Simulation summary

Calculations on monoclinic AgBi2O3F [P21/m, #11] with r²SCAN+rVV10 yield an electrons per atom (filled shells, O 2p) of 5.0, a band centre from the valence band top (filled shells, O 2p) of -3.16 eV, an electrons per atom (filled shells, F 2p) of 5.7 and a band centre from the valence band top (filled shells, F 2p) of -4.36 eV.
With r²SCAN+rVV10, we obtain for La6Sb2TeSe3 [C2/m] an electrons per atom (filled shells, La 5d) of 2.1, an electrons per atom (filled shells, La 4f) of 0.2, a band centre from the Fermi level (filled shells, La 4f) of -2.12 eV, an electrons per atom (filled shells, Sb 5s) of 1.5, a band centre from the Fermi level (filled shells, Sb 5s) of -9.25 eV and an electrons per atom (filled shells, Sb 5p) of 3.7.
With DFT (r2SCAN), we obtain for Mo5Mn5Si6 [Amm2] an electrons per atom (filled shells, Mo 4d) of 5.5, a band centre from the Fermi level (filled shells, Mo 4d) of -2.64 eV, an electrons per atom (filled shells, Mn 3d) of 5.9, a band centre from the Fermi level (filled shells, Mn 3d) of -2.56 eV, an electrons per atom (filled shells, Si 3p) of 2.9 and a band centre from the Fermi level (filled shells, Si 3p) of -4.31 eV.
With r²SCAN+rVV10, we obtain for monoclinic La6AuTe5 [C2/m, #12] an electrons per atom (filled shells, Te 5s) of 1.6, a band centre from the Fermi level (filled shells, Te 5s) of -12.09 eV, an electrons per atom (filled shells, Te 5p) of 4.4 and a band centre from the Fermi level (filled shells, Te 5p) of -3.81 eV.
Calculations on tetragonal SrLa5Se8 [I-4, #82] with r²SCAN+rVV10 yield an electrons per atom (filled shells, La 5d) of 1.8, an electrons per atom (filled shells, La 4f) of 0.2, a band centre from the Fermi level (filled shells, La 4f) of -3.16 eV, an electrons per atom (filled shells, Se 4p) of 4.6 and a band centre from the Fermi level (filled shells, Se 4p) of -4.24 eV.
With DFT (r2SCAN), we obtain for monoclinic IrPdSb [P21/m, #11] an electrons per atom (filled shells, Ir 5d) of 8.2, a band centre from the Fermi level (filled shells, Ir 5d) of -2.96 eV, an electrons per atom (filled shells, Pd 4d) of 9.4, a band centre from the Fermi level (filled shells, Pd 4d) of -2.80 eV, an electrons per atom (filled shells, Sb 5s) of 1.6 and a band centre from the Fermi level (filled shells, Sb 5s) of -10.30 eV.
Calculations on YbMn4Cm3O12 [Pm] with r²SCAN+U yield an electrons per atom (filled shells, Cm 6d) of 1.2, a band centre from the Fermi level (filled shells, Cm 6d) of -4.33 eV, an electrons per atom (filled shells, Cm 5f) of 7.1, a band centre from the Fermi level (filled shells, Cm 5f) of -1.70 eV, an electrons per atom (filled shells, O 2p) of 5.0 and a band centre from the Fermi level (filled shells, O 2p) of -3.81 eV.
Calculations on SrFeNpO5 [C2/c] with r²SCAN+U yield an electrons per atom (filled shells, O 2p) of 4.8 and a band centre from the valence band top (filled shells, O 2p) of -3.74 eV.
With DFT (r2SCAN), we obtain for monoclinic K2Pt(NO2)4Br2 [P21/c, #14] an electrons per atom (filled shells, Br 4p) of 5.4, a band centre from the valence band top (filled shells, Br 4p) of -1.27 eV, an electrons per atom (filled shells, O 2p) of 4.4 and a band centre from the valence band top (filled shells, O 2p) of -3.69 eV.
Calculations on triclinic C2H8N4O4Se [P-1, #2] with r²SCAN+rVV10 yield an electrons per atom (filled shells, C 2p) of 1.8, a band centre from the valence band top (filled shells, C 2p) of -6.49 eV, an electrons per atom (filled shells, H 1s) of 0.5, a band centre from the valence band top (filled shells, H 1s) of -7.64 eV, an electrons per atom (filled shells, O 2p) of 4.9 and a band centre from the valence band top (filled shells, O 2p) of -2.70 eV.
With DFT (r2SCAN), we obtain for tetragonal Ca2Pt4AgGe3 [P-4m2, #115] an electrons per atom (filled shells, Pt 5d) of 9.1, a band centre from the Fermi level (filled shells, Pt 5d) of -3.71 eV, an electrons per atom (filled shells, Ag 4d) of 9.8, a band centre from the Fermi level (filled shells, Ag 4d) of -4.99 eV, an electrons per atom (filled shells, Ge 4s) of 1.6 and a band centre from the Fermi level (filled shells, Ge 4s) of -9.24 eV.
With DFT (r2SCAN), we obtain for tetragonal La2ScMg5 [I4/mmm, #139] an electrons per atom (filled shells, La 5d) of 2.8, a band centre from the Fermi level (filled shells, La 5d) of -1.09 eV, an electrons per atom (filled shells, La 4f) of 0.1, a band centre from the Fermi level (filled shells, La 4f) of -0.62 eV, an electrons per atom (filled shells, Sc 3d) of 2.2 and a band centre from the Fermi level (filled shells, Sc 3d) of -0.93 eV.
With DFT (r2SCAN), we obtain for tetragonal Ni2RuZnC [P4/mmm, #123] an electrons per atom (filled shells, C 2p) of 3.4 and a band centre from the Fermi level (filled shells, C 2p) of -5.93 eV.
With DFT (r2SCAN), we obtain for monoclinic KOH [P21/c, #14] an electrons per atom (filled shells, K 3p) of 6.0, a band centre from the valence band top (filled shells, K 3p) of -11.94 eV, an electrons per atom (filled shells, O 2p) of 5.2, a band centre from the valence band top (filled shells, O 2p) of -1.34 eV, an electrons per atom (filled shells, H 1s) of 0.3 and a band centre from the valence band top (filled shells, H 1s) of -4.23 eV.
Calculations on monoclinic Sr3In2Sn4 [C2/m, #12] with DFT (r2SCAN) yield an electrons per atom (filled shells, Sn 5p) of 3.3 and a band centre from the Fermi level (filled shells, Sn 5p) of -2.35 eV.
Calculations on tetragonal La2MnCu3Ge4 [P-4m2, #115] with DFT (r2SCAN) yield an electrons per atom (filled shells, Cu 3d) of 9.7, a band centre from the Fermi level (filled shells, Cu 3d) of -3.44 eV, an electrons per atom (filled shells, Ge 4s) of 1.5, a band centre from the Fermi level (filled shells, Ge 4s) of -8.65 eV, an electrons per atom (filled shells, Ge 4p) of 3.1 and a band centre from the Fermi level (filled shells, Ge 4p) of -2.92 eV.
With r²SCAN+rVV10, we obtain for monoclinic TlAcTiS4 [P21/m, #11] an electrons per atom (filled shells, Ti 3d) of 2.7, an electrons per atom (filled shells, S 3p) of 4.6 and a band centre from the valence band top (filled shells, S 3p) of -1.56 eV.
Calculations on TiVN [P21/c] with DFT (r2SCAN) yield an electrons per atom (filled shells, Ti 3d) of 2.8, a band centre from the Fermi level (filled shells, Ti 3d) of -2.07 eV, an electrons per atom (filled shells, V 3d) of 3.7, a band centre from the Fermi level (filled shells, V 3d) of -2.05 eV, an electrons per atom (filled shells, N 2p) of 4.1 and a band centre from the Fermi level (filled shells, N 2p) of -5.61 eV.
With DFT (r2SCAN), we obtain for W2CoNi6 [C2/m] an electrons per atom (filled shells, W 5d) of 5.1, a band centre from the Fermi level (filled shells, W 5d) of -3.71 eV, an electrons per atom (filled shells, Co 3d) of 7.9, a band centre from the Fermi level (filled shells, Co 3d) of -2.49 eV, an electrons per atom (filled shells, Ni 3d) of 8.8 and a band centre from the Fermi level (filled shells, Ni 3d) of -2.31 eV.
Calculations on trigonal HfZr3Sn2N2 [P3m1, #156] with DFT (r2SCAN) yield an electrons per atom (filled shells, Hf 5d) of 2.8, a band centre from the Fermi level (filled shells, Hf 5d) of -3.47 eV, an electrons per atom (filled shells, Zr 4d) of 2.9, a band centre from the Fermi level (filled shells, Zr 4d) of -2.99 eV, an electrons per atom (filled shells, Sn 5s) of 1.4 and a band centre from the Fermi level (filled shells, Sn 5s) of -8.00 eV.
Calculations on monoclinic MgNiIr2 [C2/m, #12] with DFT (r2SCAN) yield an electrons per atom (filled shells, Ni 3d) of 8.8, a band centre from the Fermi level (filled shells, Ni 3d) of -1.99 eV, an electrons per atom (filled shells, Ir 5d) of 8.1 and a band centre from the Fermi level (filled shells, Ir 5d) of -3.18 eV.
Calculations on tetragonal MnPtCu2 [P4/mmm, #123] with DFT (r2SCAN) yield an electrons per atom (filled shells, Mn 3d) of 5.5, a band centre from the Fermi level (filled shells, Mn 3d) of -3.48 eV, an electrons per atom (filled shells, Pt 5d) of 9.2, a band centre from the Fermi level (filled shells, Pt 5d) of -3.78 eV, an electrons per atom (filled shells, Cu 3d) of 9.7 and a band centre from the Fermi level (filled shells, Cu 3d) of -3.17 eV.
With r²SCAN+U, we obtain for monoclinic Fe2Cr3O12 [P21/c, #14] an electrons per atom (filled shells, Fe 3d) of 5.5, a band centre from the valence band top (filled shells, Fe 3d) of -5.59 eV, an electrons per atom (filled shells, Cr 3d) of 3.9, a band centre from the valence band top (filled shells, Cr 3d) of -3.70 eV, an electrons per atom (filled shells, O 2p) of 4.7 and a band centre from the valence band top (filled shells, O 2p) of -2.28 eV.
With DFT (r2SCAN), we obtain for monoclinic CoGe [C2/m, #12] an electrons per atom (filled shells, Co 3d) of 8.0, a band centre from the Fermi level (filled shells, Co 3d) of -2.28 eV, an electrons per atom (filled shells, Ge 4s) of 1.4, a band centre from the Fermi level (filled shells, Ge 4s) of -9.79 eV, an electrons per atom (filled shells, Ge 4p) of 2.8 and a band centre from the Fermi level (filled shells, Ge 4p) of -5.17 eV.
With r²SCAN+rVV10, we obtain for triclinic C26H38N4O8P2 [P-1, #2] an electrons per atom (filled shells, C 2p) of 2.9, a band centre from the valence band top (filled shells, C 2p) of -5.20 eV, an electrons per atom (filled shells, H 1s) of 0.6, a band centre from the valence band top (filled shells, H 1s) of -6.08 eV, an electrons per atom (filled shells, P 3p) of 1.3 and a band centre from the valence band top (filled shells, P 3p) of -5.69 eV.
With r²SCAN+U, we obtain for rhombohedral CoW3(PO4)6 [R3, #146] an electrons per atom (filled shells, Co 3d) of 7.1, a band centre from the valence band top (filled shells, Co 3d) of -2.12 eV, an electrons per atom (filled shells, W 5d) of 3.2, a band centre from the valence band top (filled shells, W 5d) of -6.29 eV, an electrons per atom (filled shells, P 3p) of 1.0 and a band centre from the valence band top (filled shells, P 3p) of -6.87 eV.
Calculations on trigonal Co2PaO6 [P-31m, #162] with r²SCAN+U yield an electrons per atom (filled shells, Co 3d) of 7.0, a band centre from the valence band top (filled shells, Co 3d) of -2.71 eV, an electrons per atom (filled shells, Pa 6d) of 1.5, a band centre from the valence band top (filled shells, Pa 6d) of -4.00 eV, an electrons per atom (filled shells, Pa 5f) of 1.5 and a band centre from the valence band top (filled shells, Pa 5f) of -2.40 eV.
With DFT (r2SCAN), we obtain for CsAc(SeO4)2 [P-3] an electrons per atom (filled shells, Se 4p) of 1.4, a band centre from the valence band top (filled shells, Se 4p) of -4.88 eV, an electrons per atom (filled shells, O 2p) of 4.8 and a band centre from the valence band top (filled shells, O 2p) of -1.76 eV.
With r²SCAN+rVV10, we obtain for GeO2N [P2/m] an electrons per atom (filled shells, N 2p) of 3.0 and a band centre from the valence band top (filled shells, N 2p) of -3.91 eV.
With r²SCAN+rVV10, we obtain for Rb5SI2Br [Cmcm] an electrons per atom (filled shells, Br 4p) of 5.8 and a band centre from the valence band top (filled shells, Br 4p) of -2.71 eV.
Calculations on monoclinic Ba3Pt2Bi7 [P2/m, #10] with r²SCAN+rVV10 yield an electrons per atom (filled shells, Ba 5p) of 6.0, a band centre from the Fermi level (filled shells, Ba 5p) of -14.04 eV, an electrons per atom (filled shells, Pt 5d) of 9.1, a band centre from the Fermi level (filled shells, Pt 5d) of -3.43 eV, an electrons per atom (filled shells, Bi 6s) of 1.9 and a band centre from the Fermi level (filled shells, Bi 6s) of -11.06 eV.
With DFT (r2SCAN), we obtain for K5HF4 [C2/m] an electrons per atom (filled shells, K 3p) of 6.0, a band centre from the valence band top (filled shells, K 3p) of -12.51 eV, an electrons per atom (filled shells, H 1s) of 1.6, a band centre from the valence band top (filled shells, H 1s) of -0.22 eV, an electrons per atom (filled shells, F 2p) of 5.8 and a band centre from the valence band top (filled shells, F 2p) of -3.08 eV.